{"compound": "NbPd2Pt intermetallic", "space_group": "Pmmn, #59", "method": "r²SCAN", "orbital-resolved DOS at E_F for Nb 4d (eV⁻¹ per Nb atom)": 0.90, "orbital-resolved DOS at E_F for Pd 4d (eV⁻¹ per Pd atom)": 0.25, "orbital-resolved DOS at E_F for Pt 5d (eV⁻¹ per Pt atom)": 0.32}
{"compound": "AgInGaBi intermetallic", "space_group": "F-43m, #216", "method": "r²SCAN", "density of states at the Fermi energy including spin-orbit interaction [per eV per atom]": 0.17}
{"compound": "barium calcium silver fluoride BaCa2AgF8", "space_group": "P-1, #2", "method": "r²SCAN", "Weiss temperature [K]": 2.6}
{"compound": "SrMgBe2H8", "space_group": "P-3", "method": "r²SCAN", "cell volume per atom [Å^3/atom]": 10.1}
{"compound": "yttrium scandium sulfide Y3Sc2S7", "space_group": "C2/m, #12", "method": "r²SCAN", "formation energy per atom [eV per atom]": -2.32}
{"compound": "Ta3W5", "space_group": "P4/mmm", "method": "r²SCAN", "elastic modulus c11 [GPa]": 457, "elastic modulus c12 [GPa]": 184, "elastic modulus c13 [GPa]": 185, "elastic modulus c33 [GPa]": 436, "elastic modulus c44 [GPa]": 102, "elastic modulus c66 [GPa]": 102}
{"compound": "protactinium sulfide Pa5S6", "space_group": "C2/m, #12", "method": "r²SCAN", "calculated band gap with SOC [eV]": 0.00}
{"compound": "CaZnMn3Si5O15", "space_group": "P-1", "method": "r²SCAN+U", "bulk modulus B_0 [GPa]": 110}
{"compound": "potassium yttrium borohydride", "space_group": "Cmcm, #63", "method": "r²SCAN", "principal component of the electric field gradient at the potassium site [×10²¹ V/m²]": 1.01, "(V_xx − V_yy)/V_zz at the K site": 0.19, "size of the K NMR quadrupolar coupling C_Q [MHz]": 1.47, "highest nuclear quadrupole resonance frequency of potassium [MHz]": 0.738, "principal component of the electric field gradient at the yttrium site [×10²¹ V/m²]": -2.13, "(V_xx − V_yy)/V_zz at the Y site": 0.55}
{"compound": "tungsten aluminum germanide WAlGe", "space_group": "P3_212, #153", "method": "r²SCAN", "free-carrier plasma frequency [eV]": 2.86, "rms electron group velocity at E_F [×10⁵ m/s]": 2.74, "ρλ [×10⁻¹⁶ Ω m²]": 18.5, "ω_p,min [eV]": 2.38, "maximum plasma energy ħω_p [eV]": 3.65, "resistivity scaling figure of merit ρλ for the best axis [×10⁻¹⁶ Ω m²]": 12.8}
{"compound": "yttrium tin silicide Y2SnSi", "space_group": "P2_1/m, #11", "method": "r²SCAN", "density of states at the Fermi energy including spin-orbit interaction [per eV per atom]": 0.47}
{"compound": "copper diselenite", "space_group": "C2/c, #15", "method": "r²SCAN+rVV10", "bulk modulus B_0 [GPa]": 31}